Computed values

## La4YN5 (I4), electrons as charge carriers
r2SCAN + SOC results
remark: The undoped crystal's own electrons and holes change the coefficient by 10 μV/K or more up to 10¹⁸ per cm³ at 600 K and up to 10¹⁹ at 900 K, and the second set's often at heavier doping and lower temperature too. Those values hang on the gap, and on giving electrons and holes the same relaxation time. r2SCAN usually makes a gap too narrow. HSE06 gives these bands a gap of 0.92 eV
S (600 K, doping 1e+18 cm⁻³): -326 μV K⁻¹
S (600 K, doping 1e+19 cm⁻³): -265 μV K⁻¹
S (600 K, doping 1e+20 cm⁻³): -105 μV K⁻¹

## BaLa2Ti3O10 (Cmcm), electrons as charge carriers
HSE06 + SOC results
S (600 K, doping 1e+18 cm⁻³): -534 μV K⁻¹
S (600 K, doping 1e+19 cm⁻³): -336 μV K⁻¹
S (600 K, doping 1e+20 cm⁻³): -141 μV K⁻¹

## Ag5VS4F2 (Amm2), p-type carriers
HSE06 + SOC results
S (600 K, doping 1e+18 cm⁻³): 696 μV K⁻¹
S (600 K, doping 1e+19 cm⁻³): 498 μV K⁻¹
S (600 K, doping 1e+20 cm⁻³): 301 μV K⁻¹
S (600 K, doping 1e+21 cm⁻³): 121 μV K⁻¹

## HfTiO4 (I-4m2), electrons
HSE06 + SOC results
S (600 K, doping 1e+18 cm⁻³): -636 μV K⁻¹
S (600 K, doping 1e+19 cm⁻³): -438 μV K⁻¹
S (600 K, doping 1e+20 cm⁻³): -243 μV K⁻¹
S (600 K, doping 1e+21 cm⁻³): -69 μV K⁻¹

## Ba2ScGaO5 (Imma), electrons as charge carriers
r2SCAN + SOC results
S (600 K, doping 1e+18 cm⁻³): -524 μV K⁻¹
S (600 K, doping 1e+19 cm⁻³): -328 μV K⁻¹
S (600 K, doping 1e+20 cm⁻³): -149 μV K⁻¹
S (600 K, doping 1e+21 cm⁻³): -42 μV K⁻¹

## Hg2SO4 (P2/c), electrons as charge carriers
HSE06 + SOC results
S (600 K, doping 1e+18 cm⁻³): -479 μV K⁻¹
S (600 K, doping 1e+19 cm⁻³): -284 μV K⁻¹
S (600 K, doping 1e+20 cm⁻³): -114 μV K⁻¹

## Cr2ZrO8 (P-3m1), electrons
HSE06 + SOC results
S (600 K, doping 1e+18 cm⁻³): -706 μV K⁻¹
S (600 K, doping 1e+19 cm⁻³): -508 μV K⁻¹
S (600 K, doping 1e+20 cm⁻³): -313 μV K⁻¹
S (600 K, doping 1e+21 cm⁻³): -135 μV K⁻¹

## Hf3PN6 (Cmc2_1), electrons as charge carriers
r2SCAN + SOC results
remark: The undoped crystal's own electrons and holes change the coefficient by 10 μV/K or more up to 10²¹ per cm³ at 300 K, up to 10²¹ at 600 K and up to 10²¹ at 900 K, and the second set's often at heavier doping and lower temperature too. Those values, of which some even have their sign reversed, hang on the overlap, and on giving electrons and holes the same relaxation time. r2SCAN can close a real gap. HSE06 gives these bands no gap
S (600 K, doping 1e+18 cm⁻³): -2 μV K⁻¹
S (600 K, doping 1e+19 cm⁻³): -2 μV K⁻¹
S (600 K, doping 1e+20 cm⁻³): -2 μV K⁻¹
S (600 K, doping 1e+21 cm⁻³): 0 μV K⁻¹

## SrCa4Te5 (I4/mmm), electrons
HSE06 + SOC results
S (600 K, doping 1e+18 cm⁻³): -564 μV K⁻¹
S (600 K, doping 1e+19 cm⁻³): -366 μV K⁻¹
S (600 K, doping 1e+20 cm⁻³): -178 μV K⁻¹
S (600 K, doping 1e+21 cm⁻³): -52 μV K⁻¹

## C4H6ClCuN10 (P2/c), electrons as charge carriers
HSE06 + SOC results
remark: The electrons are so heavy that they may hop rather than move in bands, which the calculation assumes
S (600 K, doping 1e+18 cm⁻³): -733 μV K⁻¹
S (600 K, doping 1e+19 cm⁻³): -534 μV K⁻¹
S (600 K, doping 1e+20 cm⁻³): -336 μV K⁻¹
S (600 K, doping 1e+21 cm⁻³): -134 μV K⁻¹

## Ba2Bi2S5 (C2/m), electrons
HSE06 + SOC results
S (600 K, doping 1e+18 cm⁻³): -586 μV K⁻¹
S (600 K, doping 1e+19 cm⁻³): -390 μV K⁻¹
S (600 K, doping 1e+20 cm⁻³): -215 μV K⁻¹
S (600 K, doping 1e+21 cm⁻³): -82 μV K⁻¹

## SrS3 (P-421m), holes
HSE06 + SOC results
S (600 K, doping 1e+18 cm⁻³): 799 μV K⁻¹
S (600 K, doping 1e+19 cm⁻³): 601 μV K⁻¹
S (600 K, doping 1e+20 cm⁻³): 403 μV K⁻¹
S (600 K, doping 1e+21 cm⁻³): 210 μV K⁻¹